Computed values

formula & symmetry & case & method & remark & result \\
\hline
orthorhombic KLaGe2O6 & Imm2 & - & r²SCAN & doubtful & reciprocal of the direction-averaged inverse hole effective mass 1.115 mₑ \\
tetragonal MoIrPt & I4mm & - & r²SCAN & - & ρ_0λ within the basal plane 5.475 10⁻¹⁶ Ω m²; out-of-plane (c-axis) ρλ product 22.68 10⁻¹⁶ Ω m² \\
triclinic RbCdAsBr3Cl3 & P1 & - & HSE06 & without LO-TO splitting & ω_max(Γ) 237 cm-1 \\
HgZn5S4Se2 & P3m1 & - & r²SCAN & - & lowest zone-center optical phonon frequency (negative if imaginary) 24.12 cm-1; average κ_L at room temperature 2.873 W/m·K; κ_lat ⊥ c at room temperature 3.821 W/m·K; directionally averaged lattice thermal conductivity at room temperature without isotope scattering 2.976 W/m·K \\
orthorhombic Zn3Cd2In2S8 & F222 & - & HSE06 & without LO-TO splitting & ω_max(Γ) 336 cm-1 \\
GaAl2N2P & P3m1 & -1.5% uniaxial strain along [11-20] & r²SCAN & doubtful & ρ(300 K) 30.1 μΩ·cm \\
trigonal InGa2AsSb2 & P3m1 & -4.5% (10-10) biaxial strain & MACE-MPA-0 (machine-learned potential) & - & E_strained − E_unstrained 33.27 meV/atom; mean in-plane stress (negative in compression) -3.977 GPa \\
orthorhombic Pb3HgTe4 & Cmmm & - & GFN1-xTB (tight binding) & - & lowest zone-center optical phonon frequency (negative if imaginary) 32.20 cm-1 \\
tetragonal Ti2NiB2 & P4/mbm & constrained to the Ti2RuB2 lattice & r²SCAN & - & nearest-neighbor distance averaged over all atoms 2.120 Å; Ni-site bond length averaged over the 12 nearest neighbours 2.577 Å \\
tetragonal Au2In2BiSb & P-4m2 & +3% (001) biaxial strain & SCAN+rVV10 & - & density of electronic states g(E) within roughly 0.2 eV on either side of the Fermi level 0.321 states/eV per atom; mean in-plane stress (negative in compression) 2.897 GPa \\
RbCsS & F-43m & - & r²SCAN & - & E_form -1.23 eV atom⁻¹ \\
orthorhombic ordered Sn0.5Ge0.4Si0.1 & Imm2 & +0.75% shear deformation between [001] and [100] & PET-MAD-S 1.6 (machine-learned potential) & - & E_strained − E_unstrained 0.112 meV/atom; τ_shear 0.209 GPa \\
Ag4Cu & I4/mmm & - & optB88-vdW & - & E_form 0.04 eV atom⁻¹ \\
orthorhombic YNiB2 & Amm2 & - & PET-OMat-S (machine-learned potential) & - & lowest zone-center optical phonon frequency (negative if imaginary) 127.5 cm-1 \\
Ruddlesden-Popper Ba2ZrO4 & I4/mmm & -1.5% (001) biaxial strain & PBEsol & - & lowest zone-center optical phonon frequency (negative if imaginary) 84.25 cm-1; direction-averaged optical dielectric constant 4.580; zero-frequency electronic refractive index (directional average) 2.140; extraordinary minus ordinary refractive index 0.022 \\
IrSi2 & Fm-3m & - & PET-OMat-S (machine-learned potential) & - & E_form -0.51 eV atom⁻¹ \\